Calculated properties

Calculations on hexagonal lithium chloride (LiCl) in P6_3mc (+1.6% [0001] uniaxial strain) with DFT (PBE) yield a computed energy band gap of 5.98 eV. As measured, unstrained LiCl (NaCl structure, Fm-3m) has a band gap of 9.4 eV. With DFT (PBEsol), we obtain for orthorhombic Co3Cu3Sn2 in Pmm2 (-2.4% [100] uniaxial strain) a net magnetic moment μ of 0.28 μB per atom.